First-principles data

We ran rev-vdW-DF2 on H abstraction from CH3CH2OH* forming CH3CH2O* and H* on Ru(0001) functionalized with 2.5 acac per nm² (1.59 nm² cell, acac: acetylacetonate) (remark: the barrier may be too high, as the path starts above the reactants' lowest state) and found that its O-H distance in the transition state (breaking bond) is 1.36 Å, its magnitude of the transition state's imaginary frequency (rigid slab) is 1167 cm-1, its net Bader charge on the adsorbate in the transition state is -0.34 e and its zero-point correction to the forward barrier is -0.23 eV.